Crystal; Symmetry; Case; Theory; Remark; Theoretical energy gap [eV]
BaMnAs2O8 (100) surface; C2/m; 12.1 Å film; HISS; not the ground state; 2.8
AlSCl; P3m1; free-standing 2D crystal, 3 layers; DFT-LDA; -; 0.6